Simulation summary

According to SevenNet-0 (machine-learned potential), monoclinic Ta₆ZnGa₂Al₃ (space group C2) has a G_H of 33.43 GPa, a polycrystalline Young's modulus (Hill) of 93.05 GPa, a highest phonon frequency at q = 0 for the cell used in the calculation of 352.1 cm^-1, a ν_H of 0.392, an isotropic aggregate V_P of 4.056 km/s and a S-wave velocity of the polycrystalline material of 1.711 km/s.